DFT results

r2SCAN run on Au₅P₂Rb in R3m finished: volume = 29.1 Å³ per atom